Simulation summary

Compound; Symmetry; Theory; Maximum local moment m_max [μ_B]; Magnetization [T]; Magnitude of the spin polarization at the Fermi level [%]; E(lowest non-FM order) − E(FM) [meV per magnetic atom]
Mo3CrC3; Amm2; r2SCAN meta-GGA; 2.25; 0.00; 0.00; -196